Calculated properties

Calculations on hexagonal HfRhGe (P-62m) ((0001) biaxial strain, ε = -2%) with SCAN yield a D(E) averaged from about 0.2 eV below to about 0.2 eV above EF of 0.497 states/eV per atom.

Calculations on monoclinic Ta2WCN2 (Pm) (+3.6% [001] uniaxial strain, lateral dimensions fixed) with r²SCAN+rVV10 yield a D(E) averaged from about 0.2 eV below to about 0.2 eV above EF of 0.140 states/eV per atom.

With DFT-PBEsol, we obtain for L12 TiPt3 (Pm-3m) (remark: doubtful) a D(E) averaged from about 0.2 eV below to about 0.2 eV above EF of 0.379 states/eV per atom.

With r²SCAN+rVV10, we obtain for D022 TaPd3 a D(E) averaged from about 0.2 eV below to about 0.2 eV above EF of 0.333 states/eV per atom and an avg. Fermi velocity vF of 5.635 10⁵ m/s.